{"compound": "B occupying one C site near the interface between (11-20)-oriented 4H-SiC and its SiO2 overlayer", "system": "d = 2.2 Å into 4H-SiC from interface 1", "method": "HSE06", "remark": "one site in one model; shallow levels aren't counted; includes a wider rearrangement of the stack", "stable charge state at the VBM of 4H-SiC [e]": 1, "q at E_F = E_CBM (4H-SiC) [e]": -1}